DFT results

wurtzite AlN (P63mc), Mg on Al's site next to interstitial H, charge +1, spin 1/2, about Cs symmetry, nucleus: N with 3 Al at 1.85 to 1.88 Å and 1 Mg at 1.98 Å, 3.29 Å from the atom with the most spin, mean of 2 alike by DD-PBE0 on HSE06 geometries → isotropic ¹⁴N hyperfine coupling a 2.44 MHz, axial ¹⁴N hyperfine coupling b (A∥ = a + 2b) 3.24 MHz, quadrupole coupling eQVzz/h of ¹⁴N 0.52 MHz, net spin on the atom (in its Voronoi cell) 0.061 electrons